DFT results

5-atom Fe nanocluster on adsorbate-free beta-Si3N4(0001), lowest-energy geometry found, no chemical reaction with the support | rev-vdW-DF2 (remark: the same calculation in r2SCAN+rVV10 missed its lab check; the surface is metastable, as it has a lower form) | E_b = [n E_adatom/slab − E_cluster/slab − (n − 1) E_slab]/n: -0.18 eV | formation energy per atom with respect to bulk metal: 0.61 eV | per-atom atomisation energy of the adsorbed cluster into gas-phase atoms, leaving the clean slab: 4.43 eV | energy required to break up into separate 3- and 2-atom clusters on the surface: -0.80 eV
a 3-atom Ir cluster on Si(100)-(2×1), with one Cl on each dimer atom, lowest form found, including any reaction with the surface | rev-vdW-DF2 (remark: the same calculation in r2SCAN+rVV10 missed its lab check; an atom lies within the surface; may include a change of the surface itself; the lowest form lies wholly beneath the top layer; it reacts with the surface, and a lower structure may well be missing) | E_b = [n E_adatom/slab − E_cluster/slab − (n − 1) E_slab]/n: 0.87 eV
Zn_6 cluster on α-cristobalite SiO2(101) (2.4 OSiMe3/nm², 2.4 OH/nm²), lowest-energy geometry found, no chemical reaction with the support | HSE06+D3(BJ)//r2SCAN+rVV10 (remark: the same calculation in r2SCAN+rVV10 missed its lab check; an atom lies within the surface; may include a change of the surface itself; includes the cost of raising sunken adatoms to the surface) | E_b = [n E_adatom/slab − E_cluster/slab − (n − 1) E_slab]/n: 0.00 eV